Computed values

Si₂₈B₆P₄O₇₅ glass (a borophosphosilicate with Si, B and P in the atomic proportions 14:3:2), reaction Si-O + H2O → Si-OH + H-O of one molecule with one Si-O bond, at one 1.66 Å bond in a linkage with Si–O–P angle 123°, chosen for a low saddle-point energy, nearest neighbours 4 O for the attacked Si and 1 P plus 1 Si for the leaving O by rev-vdW-DF2 on r2SCAN+rVV10 geometries (remark: the same calculation in r2SCAN+rVV10 missed its lab check on reaction energies; the glass is a bond-switching model; other bonds change too; the molecule splits at another bond first) -> reaction energy ΔE referenced to the isolated molecule and the bare glass, negative if favorable -0.40 eV
dissociation step *Al(C₂H₅)Cl₂ → *AlCl₂ + *C₂H₅ on the (110) facet of CoAl terminated by both Al and Co by optB88-vdW//rev-vdW-DF2 (remark: this method puts whole depositions too far uphill) -> reaction energy for separately adsorbed reactants and products -0.10 eV
the reaction CH2C(CH2)O* → CH2C(CH)O* + H* on Ir(111) by RPBE//rev-vdW-DF2 (remark: not checked against measurements) -> reaction energy for separately adsorbed reactants and products 0.37 eV
α-cristobalite SiO2(101) with 4.9 single silanols per nm², reaction O-Hf(C5H5)(NMe2)2* + iPrOH → O-Hf(C5H5)(NMe2)(OiPr)* + HNMe2 (co-reactant's ligand exchange; following O-H* + HfCp(NMe2)3 → O-Hf(C5H5)(NMe2)2* + HNMe2; the grafted Hf is bonded to one O of the surface), 1.63 nm² cell by ωB97M-V//r2SCAN+rVV10 (remark: not checked against measurements; other bonds change too) -> reaction energy with both reactants and products at infinite separation -0.80 eV, reaction energy to the adsorbed product state, referenced to the separated reactants, before desorption -1.34 eV, desorption energy E_des (gaseous product) 0.55 eV
clean W(110) surface, reaction PhSH → S* + C6H5* + H* (in which further bonds part too; PhSH = benzenethiol), slab cell with a surface area of 1.13 nm² by RPBE//r2SCAN+rVV10 (remark: not checked against measurements; other bonds change too) -> reaction energy from the separated reactants to the adsorbed products -4.12 eV
m-ZrO₂(1̄11) hydroxylated with 4.5 bridging OH nm⁻², reaction O-H* + Hf(MeCp)2Me2 → O-Hf(MeCp)2Me* + CH4 (Hf(MeCp)2Me2 = dimethylbis(methylcyclopentadienyl)hafnium), slab cell with a surface area of 1.33 nm² by optB88-vdW//r2SCAN+rVV10 (remark: not checked against measurements) -> reaction energy from the separated reactants to the adsorbed products -2.81 eV, reaction energy to the fully separated products, referenced to the separated reactants -2.69 eV, desorption energy E_des of the gas-phase product 0.12 eV
H atom transfer from adsorbed CHNH to the Si-terminated TaSi₂(101̄2) surface, leaving CNH* by r2SCAN+rVV10//rev-vdW-DF2 (remark: not checked against measurements) -> reaction energy for separately adsorbed reactants and products 0.03 eV
the reaction cyclo[C(CH3)(SiI3)CHCHCHCH]* → cyclo[C(CH3)(SiI2)CHCHCHCH]* + I* on Si-terminated PtSi(011) (axes b < a < c) by rev-vdW-DF2 (remark: not checked against measurements) -> reaction energy for separately adsorbed reactants and products -1.74 eV
*PF₂ → *PF + *F over Rh(211) by r2SCAN+rVV10//rev-vdW-DF2 (remark: not checked against measurements; the slab's lower magnetic state isn't used) -> reaction energy for separately adsorbed reactants and products -1.06 eV
Re(0001) with 3.8 F/nm² on the terrace, etch step *ReF3 + *F → ReF4(g) (the Re is an adatom, and takes F from the terrace), A = 1.05 nm² per surface cell by r2SCAN+rVV10 (remark: not checked against measurements) -> reaction energy with the product kept adsorbed in its lowest-energy geometry found 0.20 eV
elementary step Al(CH₃)₃Cl* + * → Al(CH₃)₂Cl* + CH₃* on Al-terminated RuAl(100) by r2SCAN+rVV10//rev-vdW-DF2 (remark: this method puts whole depositions too far uphill; an adsorbate has partly split) -> reaction energy for separately adsorbed reactants and products -0.07 eV
otherwise H-covered 4H-SiC(000-1) with bilayer steps, reaction Cl* + H* → HCl(g) (recombinative desorption) at two neighbouring atoms of a step's edge (Si-Cl and Si-H), 2.62 nm² cell by ωB97M-V//r2SCAN+rVV10 (remark: not checked against measurements) -> ΔE_rxn (separated products) 4.63 eV
decomposition of adsorbed SiBrI to adsorbed SiBr and adsorbed I on silicon-terminated TiSi(210) (indexed with b < c < a) by r2SCAN+rVV10//rev-vdW-DF2 (remark: not checked against measurements) -> reaction energy for separately adsorbed reactants and products 0.13 eV
clean Ru(0001) surface, reaction Hf(OtBu)4 → Hf(OtBu)3* + OtBu* (Hf(OtBu)4 = tetrakis(tert-butoxo)hafnium) at a full inhibitor layer of acetylacetone (enol) (bound by Hacac → C5H7O2* + ½ H2; 2.5 per nm²), slab cell with a surface area of 1.57 nm² by r2SCAN+rVV10 (remark: not checked against measurements; the inhibitors move aside, over an unknown barrier) -> reaction energy from the separated reactants to the adsorbed products -0.15 eV
elementary step Me-amd_ads + CH₃OH_ads → HMe-amd_ads + CH₃O_ads on the (111) facet of Ni, HMe-amd: N,N'-dimethylacetamidine, Me-amd: N,N'-dimethylacetamidinate by optB88-vdW//rev-vdW-DF2 (remark: not checked against measurements) -> reaction energy for separately adsorbed reactants and products -0.27 eV
step in which adsorbed CH₃CHO and adsorbed O react to give adsorbed CH₃CO and adsorbed OH on Mo(110) by r2SCAN+rVV10//rev-vdW-DF2 (remark: not checked against measurements) -> reaction energy for separately adsorbed reactants and products 0.57 eV
Si(111) with one H bonded to every outermost Si atom, etch step (*Si)SiH(OH)2 → *SiH + Si(OH)2(g) (Si(OH)2 leaving), A = 1.15 nm² per surface cell by rev-vdW-DF2//r2SCAN+rVV10 (remark: not checked against measurements) -> E_rxn to the adsorbed product state 1.31 eV
surface reaction MoO(NH)Cl₂(ads) → Mo(NH)Cl₂(ads) + O(ads) on the Mo/N-terminated (001) plane of β-Mo₂N by optB88-vdW//rev-vdW-DF2 (remark: this method puts whole depositions too far uphill) -> reaction energy for separately adsorbed reactants and products 0.96 eV
reaction cyclo[CCCHCHCHCH]* → CCHCHCHCHC* on Ru/Si-terminated CsCl-type RuSi(110) by r2SCAN+rVV10//rev-vdW-DF2 (remark: not checked against measurements) -> reaction energy for separately adsorbed reactants and products 0.49 eV
amorphous MoO₃ with an OH density of 4.1 nm⁻², as a model of native Mo oxide, reaction O-H* + Hf(NMe2)4 → O-Hf(NMe2)3* + HNMe2 (Hf(NMe2)4 = tetrakis(dimethylamido)hafnium) at a full inhibitor layer of ethanol (bound by EtOH + OH* → C2H5O* + H2O; 3.4 per nm²), slab cell with a surface area of 1.46 nm² by r2SCAN+rVV10 (remark: not checked against measurements; may be too low, as electrons probably enter the slab's coarsely sampled conduction band; one patch of a glass that a learned potential made) -> reaction energy to the fully separated products, referenced to the separated reactants -1.56 eV
the reaction Sc(acac)* → Sc(CH3C(O)CHC(CH2)O)* + H* on Sc/Si-terminated ScSi(010) (axes c < a < b), acac: acetylacetonate by optB88-vdW//rev-vdW-DF2 (remark: this method puts whole depositions too far uphill; the program warned about an electronic state) -> reaction energy for separately adsorbed reactants and products 0.10 eV
amorphous HfO₂ with 6.7 OH/nm², reaction [C4H9S]* + HfCp2Me2 → Me* + [C4H9S]Hf(C5H5)2Me (HfCp2Me2 = bis(cyclopentadienyl)dimethylhafnium) at a full inhibitor layer of butanethiol (bound by BuSH + OH* → C4H9S* + H2O; 3.3 per nm²), slab cell with a surface area of 1.19 nm² by rev-vdW-DF2//r2SCAN+rVV10 (remark: not checked against measurements; one patch of a glass that a learned potential made) -> reaction energy from the separated reactants to the adsorbed products 0.43 eV
amorphous Al₂O₃ with 7.2 OH/nm², reaction O-H* + Mo(PhEt)2 → O-Mo(PhEt)(PhEt·H)* (Mo(PhEt)2 = bis(ethylbenzene)molybdenum) at a full inhibitor layer of ethanol (bound by EtOH + OH* → C2H5O* + H2O; 5.4 per nm²), slab cell with a surface area of 1.11 nm² by r2SCAN+rVV10 (remark: not checked against measurements; a spectator ligand has slipped on or left its metal; one patch of a glass that a learned potential made; the slab has a lower form) -> reaction energy from the separated reactants to the adsorbed products 2.42 eV
surface dissociation step SiCl₃F* + * → SiCl₃* + F* on Ni/Si-terminated NiSi(111) by rev-vdW-DF2 (remark: not checked against measurements) -> reaction energy for separately adsorbed reactants and products -1.27 eV
dissociation of NH₂NH* into NH₂N* and H* on N-terminated ε-TaN(101̄1) by RPBE//rev-vdW-DF2 (remark: not checked against measurements) -> reaction energy for separately adsorbed reactants and products -0.87 eV
H-terminated Si₀.₅Ge₀.₅(001)-(2×1) apart from the reaction site, pseudomorphically strained to Si (−2.0%), reaction Ge2H6(g) → GeH3* + GeH3* (dissociative adsorption) at the two atoms of one dimer (bare Ge and bare Ge), lateral cell area of 2.36 nm² by HSE06-D3(BJ)//r2SCAN+rVV10 with a ωB97M-V cluster correction (remark: not checked against measurements; one random arrangement of the alloy; other bonds change too; the product isn't quite the equation's) -> E_rxn (product vs. separated reactants) -0.86 eV
non-crystalline Si₃N₄ with 4.3 surface NH₂ and 4.3 surface NH per square nanometer, reaction HfI4 → HfI3* + I*, slab cell with a surface area of 1.16 nm² by r2SCAN+rVV10 (remark: not checked against measurements; its edge-sharing tetrahedra may be unusually reactive; one patch of a glass that a learned potential made; the slab has a lower form) -> reaction energy from the separated reactants to the adsorbed products -2.17 eV
otherwise clean Si(001) 2×1 surface with one substitutional Sb atom dimerised with the first atom, reaction H* + H* → H2(g) (recombinative desorption) at neighbouring atoms of two dimers in one row (Si-H and Si-H), lateral cell area of 2.36 nm² by rev-vdW-DF2//r2SCAN+rVV10 (remark: not checked against measurements; a bare dimer is flat rather than buckled in some state) -> ΔE_rxn (separated products) 1.86 eV, reaction energy ΔE before by-product desorption, products adsorbed 1.99 eV, desorption energy E_des (gaseous product) -0.13 eV
hydroxylated anatase TiO₂(001) with 4.7 terminal OH/nm², etch step *Ti + *OH + HF(g) + HF(g) → *Ti-F + HF(g) + H2O(g) (HF turning OH into H2O, with a second HF as the proton's relay), A = 1.28 nm² per surface cell by rev-vdW-DF2//r2SCAN+rVV10 (remark: not checked against measurements; other bonds change too) -> energy of the separated products relative to the separated reactants -0.37 eV, reaction energy to the adsorbed products, referenced to the separated reactants, excluding desorption -1.02 eV, E_des of both gaseous products 0.65 eV
clean MgO(100) surface, etch step *Mg + *OH + HCl(g) → *Mg-Cl + H2O(g) (HCl turning OH into H2O; once the site has reacted with 1 HCl), 1.41 nm² slab model by r2SCAN+rVV10 (remark: not checked against measurements; the product is barely a minimum) -> E(adsorbed products) − E(separated reactants) 0.28 eV, desorption energy E_des of the volatile product 0.30 eV
cleavage of iodine from surface-bound SiClI₂, with SiClI and I both staying adsorbed, on tetragonal MoSi₂(112) terminated by silicon by r2SCAN+rVV10//rev-vdW-DF2 (remark: not checked against measurements) -> reaction energy for separately adsorbed reactants and products -0.53 eV
Cu₂O(100) with 5.6×10¹⁴ cm⁻² bridging OH (copper native oxide model), reaction O-H* + Hf(MeCp)2Me(OMe) → O-Hf(MeCp)2(OMe)* + CH4 (Hf(MeCp)2Me(OMe) = methoxo(methyl)bis(methylcyclopentadienyl)hafnium), slab cell with a surface area of 1.43 nm² by HSE06-D3(BJ)//r2SCAN+rVV10 (remark: not checked against measurements) -> reaction energy from the separated reactants to the adsorbed products -2.69 eV, reaction energy to the fully separated products, referenced to the separated reactants -2.45 eV, desorption energy E_des of the gas-phase product 0.24 eV